Computed values

r²SCAN+rVV10 run on clean p(2×2)-reconstructed Si(100) surface with asymmetric dimers, band of the antisymmetric C-H stretch of CH3 bonded to N (the higher in wavenumber of 2 such; 2 modes per cell) at the reacting site after the step SiMe3(NMe2) → SiMe3* + NMe2*, supercell cross-section 1.2 nm² (remark: not checked against measurements; this method's intensities are noisy on Si and Ge, and weak ones by twofold or more; the product may have lower forms) finished: per-cell infrared absorption intensity for light polarized normal to the surface = 13 km/mol
rev-vdW-DF2 run on amorphous SiO2 with 4.1 OH per nm², band of the O-C stretch of CH3 bonded to O (mixed with the antisymmetric Si-O stretch of O bonded to two Si; the lower in wavenumber of 2 such; one mode per cell) at the reacting site after the step O-H* + SiPh(OMe)3 → O-SiPh(OMe)2* + MeOH, 1.5 nm² cell (remark: not checked against measurements; one small patch, and a learned potential made the glass; the product may have lower forms) finished: per-cell infrared absorption intensity for light polarized normal to the surface = 0.3 km/mol
PBEsol run on β-Si3N4(0001) with NH2 and NH coverages of 6.0 and 6.0 nm⁻², band of the antisymmetric N-H stretch of weakly hydrogen-bonded NH2 bonded to Si (one mode per cell) at the reacting site after the step N-H* + SiMe2(NMe2)2 → N-SiMe2(NMe2)* + HNMe2, supercell cross-section 1.5 nm² (remark: not checked against measurements; the product may have lower forms; rough, from few k-points) finished: integrated IR absorption intensity per cell, summed over both in-plane polarisations = 190 km/mol